DFT results

[DFT (PBEsol)] rhombohedral tin telluride SnTe (space group No. 166), lattice fixed to that of GeTe: compression modulus = 93 GPa [experiment: unstrained SnTe (cubic, Fm-3m): bulk modulus 43.5 GPa (300 K)]
[DFT (PBE)] hexagonal yttrium thallium phosphide Y2TlP3 (space group No. 187): mean density of states in a window of roughly ±0.2 eV centred on EF = 0.279 states/eV per atom
[DFT (PBE)] trigonal Mn2TeSe (space group No. 156): magnetic moment per atom = 2.46 μ_B/atom
[GFN1-xTB (tight binding)] orthorhombic SiSn (space group No. 44), +2% [100] uniaxial strain: ΔE vs. the undeformed cell = 2.471 meV atom⁻¹, stress along the uniaxial loading direction (positive for tension) = 1.424 GPa